Calculated properties

monovacancy in the polar HfO2 polymorph (3-fold coordinated site, Δμ(O) = −2 eV); VASP (PBEsol, Makov-Payne); depth of the first electron 1.85 eV; optical depth of the first electron 2.86 eV; correlation energy U 0.431 eV; binding energy 0.000 eV